Calculated properties

Cl6 K1 Li1 Mn1 in No. 149 was studied in r2SCAN, where its formation energy equals -1.6 eV per atom.
Within PBEsol, a neutral Si vacancy defect (Vac_Si) (4-fold site) in Cu1 Si3 Sr1 in No. 107 (25-atom supercell, elemental reference states) is found to have a defect formation enthalpy ΔHf of 1.1 eV.
Co8 Nb1 Zr3 in No. 160 was studied in HSE12 (remark: doubtful: this method may have relaxed the cell to another structure than the given one), where its density of states N(E) averaged over approximately EF ± 0.4 eV equals 0.678 states/eV per atom.
Within HSE06, Fe substituting for Ir (next to 10 Ir and 2 Mn) in MnIr8 in I4/mmm (1 in 24) (remark: doubtful) is found to have a total spin moment ms of the cell of 7.039 μB.
As4 Cs4 Cu1 Ni3 in No. 1 was studied in HSE06, where its theoretical band-gap energy equals 0.0 eV.
The (1 0 0) surface of Ba1 S1 Se2 in No. 113 (14.1 Å thick) was studied in HSE03, where its CBM depth below vacuum equals 3.8 eV.
An atomically thin sheet of Hf1 Se4 Te1 in No. 10 (3-layer stack) was studied in r2SCAN+D3(BJ), where its cleavage energy Ecl equals 0.3 J m-2.
Sn at the Ge position (Sn_Ge) (site 2 of 5) in Ge5 Si1 in No. 4 (1/20 substitution) was studied in HSE06, where its theoretical widest DOS gap near the Fermi level EF equals 0.473 eV and its theoretical energy gap between occupied and unoccupied states equals 0.473 eV.